compound	symmetry	case	functional	remark	result
amorphous InGaZnO4 with a low mass density of 4.75 g cm⁻³	-	O atom (bonded to 1 In, 2 Ga and 1 Zn; to 2 Ga and 1 Zn without the defect; 3.69 Å from the defect) at an O vacancy holding one H (charge -1; as H on metal; the missing O was bonded to 1 Ga and 3 Zn; nearest metals Ga at 1.7 Å, Zn at 1.8 Å, Zn at 2.1 Å, Ga at 3.7 Å and In at 3.7 Å)	HSE06 on r2SCAN geometries	such values missed their lab check; a learned potential made the glass; it may ionize in a larger cell; metals trap two of the electrons, and in HSE06 such forms are almost never as stable as charge +1	C_Q (e²qQ/h) of ¹⁷O -3.60 MHz
β-trisilicon tetranitride	No. 176	complex formed by an interstitial H atom and substitutional Ge on the Si site, q = +1, point group C1	r2SCAN	-	hydrogen–nitrogen bond distance in the defect center 1.073 Å; H···N distance from the defect H atom to the nearest acceptor it points toward 1.628 Å; net spin magnetic moment 0 μB
amorphous In-Ga-Zn-O (In:Ga:Zn = 2:2:1)	-	Zn atom (bonded to 4 O; 4.00 Å from the defect) at interstitial H (charge -1; as a hydroxyl; nearest metals Ga at 2.3 Å, In at 2.4 Å, In at 2.4 Å, Zn at 2.5 Å and Ga at 2.5 Å)	r2SCAN	such values missed their lab check; a learned potential made the glass; it may ionize in a larger cell; metals trap two of the electrons, and in HSE06 such forms are almost never as stable as charge +1	⁶⁷Zn quadrupolar coupling constant C_Q -23.6 MHz; electric-field-gradient (EFG) asymmetry η 0.81
the aqueous equilibrium [Co(OH)2(H2O)4]⁺ ⇌ [Co(OH)3(H2O)3] + H⁺	-	-	ωB97M-V/SMD//B3LYP-D4 with 12 explicit outer waters	this method missed its lab check; the method's mean absolute error on like measurements is 1.6 log units	negative base-10 logarithm of the acid dissociation constant at 25 °C 5.6; ΔG° of reaction at 25 °C 32.2 kJ mol⁻¹
Y2Rh3Ge	No. 166	(0001) single crystal, transport along [11-20], fully diffuse surface scattering (p = 0)	r2SCAN + a Boltzmann size-effect model	not checked against measurements; its bulk resistivity comes from a calculation that missed its lab check	295 K resistivity of a square nanowire, 5 nm × 5 nm cross-section 86.5 μΩ cm; 295 K resistivity of a square nanowire, 10 nm × 10 nm cross-section 62.0 μΩ cm; 295 K resistivity of a square nanowire, 20 nm × 20 nm cross-section 50.2 μΩ cm
a-HfO2 with an OH site density of 6.7 sites/nm²	-	reaction O-[C5H13O2Si]* + MoO2Cl2 → O-MoOCl2(O[C5H13O2Si])* at a full inhibitor layer of trimethoxy(propyl)silane (bound by Si(nPr)(OMe)3 + H* → SiC5H13O2* + CH4O; 2.5 per nm²), at a gas pressure of 10 Pa, in a 1.19 nm² simulation cell	transition-state theory on r2SCAN+rVV10	not checked against measurements; an unconfirmed saddle; one patch of a glass that a learned potential made; with estimated vibrations	log10 of the first-order pre-exponential factor for reaction of the adsorbed species in s⁻¹ at 400 °C 11.7; log k (base 10, k in s⁻¹) for the surface reaction from the adsorbed state at 400 °C 4.5
gas-phase dissociative electron attachment e⁻ + BMe(OH) → BMe + OH⁻	-	-	B2GP-PLYP-D3(BJ)//ωB97X-D3(BJ)	not checked against measurements	0 K thermochemical threshold energy 3.50 eV
hcp elemental ruthenium	No. 194	vacancy-mediated Co diffusion on the Ru sublattice, path: the lowest for long-range travel	PBEsol	a rival form or path lies close; this method missed its lab check	migration energy E_m at ΔV/V_0 = -1.5% (hydrostatic) 2.143 eV; migration energy E_m at ΔV/V_0 = +1.5% (hydrostatic) 2.026 eV; diffusion barrier at -2% equibiaxial strain in the (001) plane 2.199 eV; diffusion barrier at +2% equibiaxial strain in the (001) plane 1.910 eV; minimum hopping barrier among orientations at ε = -1% under uniaxial stress σ ∥ [100] 2.066 eV; minimum hopping barrier among orientations at ε = +1% under uniaxial stress σ ∥ [100] 2.030 eV
bare TiN(100)	-	MoCl5 adsorbed on a full inhibitor layer of bis(dimethylamino)dimethylsilane (bound by SiMe2(NMe2)2 → SiC4H12N* + C2H6N*; 1.1 per nm²), 1.78 nm² cell	optB88-vdW//r2SCAN+rVV10	not checked against measurements	energy of molecular adsorption, with negative values meaning bound -3.90 eV
θ-aluminum(III) oxide	No. 12	substitutional Si on the Al site, ground-state configuration in each charge state	r2SCAN	not checked against measurements	ΔV_rel (q = -1, E_F = E_V) 4.2 Å3; relaxation volume ΔV_rel of the -1 charge state, Fermi energy at the conduction band edge -3.0 Å3; strain derivative of the defect formation energy, dE_f/dε, for biaxial tension in the (001) plane, q = -1, E_F at the VBM -12 meV/%; dE_f/dε (uniaxial stress ∥ [100], tensile ε > 0, q = -1, E_F = E_VBM) -64 meV/%
appearance of Br⁺ from gaseous SeBr(NH2) under electron impact (co-products: Se(NH2) + 2 e⁻)	-	-	PBE0-D3(BJ)//ωB97X-D3(BJ)	not checked against measurements	0 K thermochemical threshold energy 13.91 eV
one Sb atom on free-standing monolayer 1H-MoSe2 with one Mo vacancy	-	-	r2SCAN+rVV10	this method missed its lab check; the top is a crossing of two electronic states	penetration transition-state energy vs. free atom -1.66 eV; E_f of the penetration transition state (μ_Sb = bulk Sb) 1.14 eV; transition-state energy for passing through the sheet, relative to an adatom on the pristine sheet -1.37 eV
amorphous In-Ga-Zn-O (In:Ga:Zn = 2:1:1)	-	O atom (bonded to 1 In and 3 Zn; 3.19 Å from the defect) at an O vacancy (charge 0; the missing O was bonded to 1 In, 1 Ga and 2 Zn; nearest metals In at 1.5 Å, Ga at 1.8 Å, Zn at 1.8 Å, Zn at 2.8 Å and Ga at 3.7 Å)	r2SCAN	such values missed their lab check; a learned potential made the glass	C_Q (e²qQ/h) of ¹⁷O 1.71 MHz; electric-field-gradient (EFG) asymmetry η 0.77
SiClF on the Si-terminated PtSi(011) surface (axes b < a < c)	-	-	rev-vdW-DF2	-	shortest Si_ads–Si_surf distance 2.45 Å; minimum adsorbate–surface Si–Pt distance 2.45 Å; d(F–Si) in the adsorbate 1.62 Å; d(Si–Cl) in the adsorbate 2.08 Å
lone copper adatom on a pseudomorphic Ta monolayer film on Mo(110)	-	-	transition-state theory on RPBE with r2SCAN+rVV10's prefactor	not checked against measurements; the added element's arrangement is assumed	per-path rate constant for hopping in the lowest-barrier direction at 25 °C 8.8e+07 s⁻¹; per-path rate constant for hopping in the lowest-barrier direction at 100 °C 6e+08 s⁻¹; per-path rate constant for hopping in the lowest-barrier direction at 250 °C 5.3e+09 s⁻¹; per-path rate constant for hopping in the lowest-barrier direction at 400 °C 1.8e+10 s⁻¹
dimerized Si(100)-(2×1) surface saturated with one H atom per dimer atom	-	reaction Si-H* + SiH2I2 → Si-SiH2I* + HI, at a gas pressure of 10 Pa, in a 1.18 nm² simulation cell	transition-state theory on rev-vdW-DF2//r2SCAN+rVV10	this method missed its lab check on sticking probabilities; an upper limit; other bonds change too; the saddle may be that of another motion; with estimated vibrations	log k (base 10, k in s⁻¹) for the surface reaction from the adsorbed state at 250 °C -1.0
interstitial H in amorphous In-Zn oxide (In:Zn = 2:1)	-	mean over samples	HSE06	a learned potential made the glass; not checked against measurements; the RPA puts such levels lower in energy	thermodynamic transition level (+1/-1) below E_C (most favorable site per charge state, only hydride configurations at q = -1) -1.28 eV
EtCpH adsorbed on Co/Si-terminated CoSi2(110)	-	EtCpH: 1-ethylcyclopentadiene	optB88-vdW//rev-vdW-DF2	the same calculation in rev-vdW-DF2 missed its lab check	adsorption energy (negative values indicate binding) -1.61 eV; formation energy with CH4(g) and H2(g) as reference states 5.47 eV
vacuum-separated Hf0.5Zr0.5O2 (001) slab containing 6 cation planes and constructed from the tetragonal structure (space group P42/nmc)	-	planes indexed in a 3.6 × 3.6 × 5.2 Å lattice, alternating hafnium and zirconium planes, 2 F replacing oxygen at each of 1 site(s) per 26 Å² per face	r2SCAN+rVV10	not checked against measurements; the film left that phase as it relaxed, and what it became depends on the search	cation interlayer relaxation Δd_1,2 vs. bulk (counted from the surface inward, top and bottom averaged) 2.9 %; cation interlayer relaxation Δd_2,3 vs. bulk (counted from the surface inward, top and bottom averaged) 3.3 %; cation interlayer relaxation Δd_3,4 vs. bulk (counted from the surface inward, top and bottom averaged) 2.8 %
aqueous cleavage of the Si-Si bond of Si(OSiH3)2(SiH3)-SiH3 (a cluster model of silicon under its native oxide) by HF	-	1 M etchant, 3 more waters treated explicitly, associative channel	ωB97M-V/C-PCM//B3LYP-D4	this method missed its lab check; the change with temperature is unreliable	log₁₀(k_TST/s⁻¹) per bond (80 °C, [etchant] = 1 M) -2.7
the reaction Al(CH3)2Cl2* + Ti(CH3)Cl2* → Ti(CH3)2Cl2* + Al(CH3)Cl2* on Al-terminated Al3Ti(110)	-	-	optB88-vdW//rev-vdW-DF2	this method puts whole depositions too far uphill	energy change of the surface reaction, each species adsorbed on its own -0.51 eV
the gas-phase dissociative electron attachment e⁻ + HfF4(thf) → HfF3(thf)⁻ + F	-	thf: tetrahydrofuran	PBE0-D3(BJ)//ωB97X-D3(BJ)	not checked against measurements	0 K thermochemical threshold energy 6.40 eV
Ce in place of Hf at the 180° domain wall on (100) in polar orthorhombic (Pca21) HfO2	-	with the tetragonal pattern kept and the polar layers in register, charge 0, defect at (0, 0, 0) of the non-polar parent's cell, one defect per 51 Å² of wall	r2SCAN+rVV10	not checked against measurements	magnitude of the defect energy difference between the two domains 0.004 eV
rutile TiO2 with 1 Al for Ti and 1 interstitial H in 8 formula units	-	lowest arrangement found, stress-free, space group P1, the ideal rutile cell's axes a ≤ b, single domain at 0 K and fixed strain	PBEsol	the same calculation in r2SCAN+rVV10 missed its lab check; undoped rutile TiO2 comes out much too soft	minimum eigenvalue of the total (electronic + ionic) dielectric tensor 80.1; intermediate principal static relative permittivity 95.1; ε_static (largest eigenvalue) 185
ethanoic acid adsorbed on an uncovered copper (111) surface	-	molecular adsorption, coverage 1.14 nm⁻²	r2SCAN+rVV10	-	distortion energy of the surface on adsorption 0.05 eV; adsorbate strain energy (distortion/interaction analysis) 0.08 eV; interaction energy between the distorted adsorbate and distorted surface -0.80 eV; non-local dispersion part of the adsorption energy -0.25 eV
2H-MoS2 (P63/mmc) with a substitutional P_S density of 7.7×10²⁰ cm⁻³ (2.08% of the S sublattice)	-	layered bulk, periodic dopants (q = 0), undoped r2SCAN+rVV10 cell, w/o SOC	TASK on r2SCAN+rVV10 geometries	not checked against measurements	distance of the Fermi level below the top of the valence band when as many holes are added to the undoped host's rigid bands 0.400 eV; rigid-band density of states at the Fermi level of the undoped host at the same hole concentration 3.2e+21 per eV per cm³
YRe4Si2	P42/mnm	r2SCAN structure	HSE06	-	ballistic-limit conductance per cross-sectional area, current crossing the (001) plane 0.515 ×10¹⁵ S/m²; ballistic-limit conductance per cross-sectional area, current crossing the (100) plane 0.308 ×10¹⁵ S/m²; ballistic-limit conductance per cross-sectional area, current crossing the (110) plane 0.288 ×10¹⁵ S/m²; ballistic-limit conductance per cross-sectional area, current crossing the (101) plane 0.487 ×10¹⁵ S/m²; ballistic-limit conductance per cross-sectional area, current crossing the (111) plane 0.464 ×10¹⁵ S/m²
gas-phase dissociation Zn(CH2tBu)Cl → Zn(CH2tBu) + Cl	-	-	PBE0-D3(BJ)//ωB97X-D3(BJ)	not checked against measurements	dissociation energy at 0 K 4.61 eV
the aqueous cleavage of the Si-N bond of Si(NH2)2(OH)-NHSiH3 (a cluster model of silicon nitride) by OH⁻ with N(CH3)4⁺	-	3 further explicit waters, etchant at 1 mol/L, its parts already together, associative path	ωB97M-V/C-PCM//B3LYP-D4	this method missed its lab check	ΔG of the product complex vs. separated reactants (25 °C) -35.7 kJ mol⁻¹
sphalerite-type ZnO with Cd occupying 41.7% of the cation sublattice	-	zero stress, one Zn28Cd20O48 special quasirandom structure (SQS)	r2SCAN	not checked against measurements	unit-cell parameter a 4.758 Å
one Ar atom on free-standing monolayer 1H-MoS2 with one Mo vacancy	-	-	r2SCAN+rVV10	-	ZPE corr. at the pass-through TS vs. free gas 0.027 eV
InAl7N8	No. 8	substitutional Mn on the Al site, chemically ordered alloy, 4b site, 4 N neighbors, mean bond length 1.90 Å	DD-RSH-CAM	-	minimum Mn–N interatomic distance in charge state -1 2.09 Å; magnitude of the Mn displacement from its lattice site for defect charge -1 0.03 Å